When tetragonal Ti-Ni-Zn compound Ti₄NiZn (space group P4/mmm) is calculated with r²SCAN+rVV10, the volume is 15.1 Å³/atom. When tetragonal Ag₂CuGeS₄ (space group I4̄) is calculated with DFT-HSE06, the formation energy is -0.26 eV/atom. We ran r²SCAN+SOC on rhombohedral SnGe₂C (space group R3m) and found that its formation energy is 0.46 eV/atom. We ran DFT-r2SCAN on trigonal Hf₂ZrSe₃Te₃ (space group P31m) (remark: doubtful: it includes the strain energy of another functional's geometry) and found that its energy of mixing from ZrSeTe and HfSeTe in the P3m1 structure is -0.053 meV/atom. We ran SevenNet-0 (machine-learned potential) on rhombohedral Pb₃MgSe₂Te₂ (space group R3m) (+1% biaxial strain in the (10-10) plane) and found that its volume is 30.5 Å³/atom. When orthorhombic Mg-Rh-Zn compound MgRhZn (space group Amm2) is calculated with DFT-r2SCAN, the formation energy is -0.45 eV/atom. We ran PET-OMAD-S (machine-learned potential) on tetragonal Pd-Au-Zn compound PdAuZn (space group I4mm) (+1.5% biaxial strain in the (001) plane) and found that its lowest optical phonon at the zone centre (negative if imaginary) is 103.3 cm⁻¹. When orthorhombic lanthanum yttrium platinum germanide (LaYPtGe) (space group Amm2) is calculated with DFT-HSE06, the calculated band gap is 0.00 eV. We ran r²SCAN+D3(BJ) on trigonal ZrSSe (space group P3m1) (at 4.5 GPa) and found that its lattice constant a is 3.655 Å, its lattice constant c is 5.671 Å, its density is 5.119 g/cm³, its mean distance to the nearest neighbour is 2.577 Å, its shortest distance from S to its first shell of neighbours is 2.534 Å and its longest distance from S to its first shell of neighbours is 2.534 Å. When InAl3PAs3 (space group P3m1) is calculated with GFN1-xTB (tight binding), the volume is 22.6 Å³/atom. When orthorhombic tin oxide (SnO₂) (space group Pnma) is calculated with DFT-r2SCAN, the lowest optical phonon at the zone centre (negative if imaginary) is 33.38 cm⁻¹, the mean electronic relative permittivity is 3.798 and the long-wavelength refractive index (mean over directions) is 1.949. When SnO2 (P42/mnm) is measured, the electronic permittivity is 4.1 (approximate value). When SnO2 (rutile, P42/mnm) is measured, the refractive index is 2 (approximate). We ran r²SCAN+SOC on tetragonal Cr-Mo-Pt compound CrMoPt₈ (space group P4/m) and found that its net magnetic moment is 0.22 μB/atom. We ran PET-MAD-S 1.6 (machine-learned potential) on trigonal ordered Ga₀.₅Al₀.₅As (space group P3m1) (+1.5% biaxial strain in the (0001) plane) and found that its energy relative to the unstrained cell is 4.956 meV/atom and its mean in-plane stress, positive in tension is 2.260 GPa. We ran DD-r²SCANH on tetragonal cesium beryllium phosphide (CsBe₄P₃) (space group P4/mmm) and found that its calculated smallest direct gap is 1.818 eV. When tetragonal Ta-Mo-W compound TaMoW₆ (space group P4/mmm) is calculated with DFT-PBEsol, the bulk modulus is 305 GPa. We ran DFT-PBEsol on hexagonal Ir-Cu compound IrCu₂ (space group P6̄2m) and found that its formation energy is 0.26 eV/atom. We ran PET-MAD-S 1.6+D3(BJ) (machine-learned potential) on orthorhombic Zn₃Se₂O (space group Cmc2₁) and found that its bulk modulus is 86 GPa. We ran PET-OMat-S (machine-learned potential) on YV2Ga2 (space group I4/mmm) (at 10 GPa) and found that its lowest optical phonon at the zone centre (negative if imaginary) is 152.7 cm⁻¹. When orthorhombic magnesium hafnium nitride (MgHfN₂) (space group Pnma) is calculated with HSE12, the calculated smallest direct gap is 3.100 eV. We ran DFT-PBEsol on trigonal calcium tin telluride (CaSn₂Te₃) (space group P3̄m1) and found that its bulk modulus is 45 GPa. When orthorhombic Ga₂AlP₂As (space group Imm2) is calculated with DFT-PBEsol, the formation energy is -0.42 eV/atom. We ran PET-OMat-S (machine-learned potential) on tetragonal copper zinc germanide (Cu₄ZnGe₂) (space group P4/mmm) and found that its formation energy is 0.07 eV/atom. When hexagonal tungsten vanadium nitride (WVN₂) (space group P6̄) is calculated with PET-MAD-S 1.6 (machine-learned potential), the volume is 9.4 Å³/atom. We ran DFT-PBEsol on rhombohedral potassium strontium indium bromide (KSr₂InBr₆) (space group R3) and found that its elastic constant C13 is 14.99 GPa, its elastic constant C33 is 18.73 GPa, its elastic constant C44 is 7.12 GPa, its Poisson's ratio (Hill average) is 0.370, its longitudinal speed of sound in a polycrystal is 2.669 km/s and its transverse speed of sound in a polycrystal is 1.213 km/s. We ran HISS on rhombohedral NaCO₃ (space group R3̄c) and found that its calculated band gap is 0.00 eV. When monoclinic IO₂F (space group Cc) (+3% biaxial strain in the (010) plane, other dimensions held) is calculated with rVV10 (remark: without LO-TO splitting), the highest zone-center phonon frequency is 820 cm-1. We ran r²SCAN+D3(BJ) on monoclinic magnesium cadmium zinc oxide (Mg₂Cd₃ZnO₆) (space group C2) and found that its formation energy is -1.71 eV/atom. We ran DFT-HSE06 on orthorhombic cesium rubidium magnesium bromide (CsRb₂MgBr₅) (space group Immm) and found that its calculated band gap is 4.97 eV. When MnFe (space group Pmmn) is calculated with DFT-HSE06, the calculated band gap is 0.00 eV. When monoclinic ordered Cs₀.₂Rb₀.₂Li₀.₆I (space group Cm) is calculated with PET-OMat-S+D3(BJ) (machine-learned potential), the formation energy is -1.59 eV/atom. When monoclinic Hf-Ta-Rh compound HfTa₃Rh₄ (space group Cm) is calculated with DFT-PBEsol, the volume is 15.9 Å³/atom. We ran DFT-PBEsol on monoclinic ordered TlGaSTe₀.₅Se₀.₅ (space group Pm) and found that its calculated smallest direct gap is 0.752 eV.